First-principles data

According to r2SCAN ΔSCF on r2SCAN+rVV10 geometries, an O atom (in C5HF6O2; bonded to C, and to Zn of the surface) of reacted hexafluoroacetylacetone (enol) (split into C5HF6O2 (on Zn) and H (on O)) on hydroxylated wurtzite-phase ZnO(10-10) carrying 3.0 terminal and 3.0 bridging OH with 3.0 co-adsorbed H2O per nm² (θ = 0.75 nm⁻²) (remark: not checked against measurements; other products may be lower) has a core-level O 1s binding-energy shift relative to O bonded to C in gaseous Hhfac of -2.27 eV, an initial-state part of the O 1s shift (relative to O bonded to C in gaseous Hhfac) of -0.84 eV and a final-state part of the O 1s core-level shift relative to O bonded to C in gas-phase Hhfac of -1.43 eV.

At the PBEsol ΔSCF on HSE06 geometries level, an O atom (bonded to 1 Ge at 1.65 Å; 0.0 Å from the defect's centre; 5.1 Å into the amorphous GeO2 from the interface) at an O dangling bond (backed by one Ge) (charge -1; 5.1 Å into the amorphous GeO2 from the interface) in a stack of GeO2 on Ge(001) (remark: atoms' shifts narrowly missed their lab check; one small model of the interface) shows an O 1s BE shift (reference: mean peak position inside the amorphous GeO2, defect absent) of -3.70 eV, an O 1s initial-state shift with respect to the average binding energy in the interior of the amorphous GeO2 without the defect of -3.27 eV and an O 1s final-state shift, referenced to the mean peak position in the interior of the pristine amorphous GeO2 of -0.43 eV.

According to HSE06 ΔSCF on r2SCAN geometries, an O atom (of a hydroxyl; neighbours Ga at 1.93 Å (which has 5 O), Zn at 2.04 Å (5 O); H at 0.984 Å; 0.98 Å from the defect) at interstitial H (charge -1; as a hydroxyl; nearest metals Zn at 2.6 Å, Ga at 2.6 Å, Zn at 2.7 Å, Zn at 2.8 Å and Ga at 2.9 Å) in a-Ga-Zn-O (cation ratio Ga:Zn = 1:1) (remark: a learned potential made the glass; metals trap two of the electrons; without the cell's charged background, about 0.2 eV higher per unit of positive charge) has an EB(O 1s) − ⟨EB(O 1s, defect-free film)⟩ of 0.11 eV.

At the r2SCAN ΔSCF level, an O atom (neighbours Ga at 1.87 Å (which has 5 O), Ga at 1.89 Å (5 O), In at 2.14 Å (6 O); 2.59 Å from the defect) at an O vacancy holding one H (charge -1; as H on metal; the missing O was bonded to 2 Ga; nearest metals Ga at 1.9 Å, Ga at 2.3 Å, Zn at 2.6 Å, Ga at 2.9 Å and Zn at 3.0 Å) in amorphous In-Ga-Zn-O (In:Ga:Zn = 1:4:1) (remark: not checked against measurements; a learned potential made the glass; metals trap two of the electrons, and in HSE06 such forms are almost never as stable as charge +1; without the cell's charged background, about 0.2 eV higher per unit of positive charge) shows an EB(O 1s) − ⟨EB(O 1s, defect-free film)⟩ of -0.56 eV.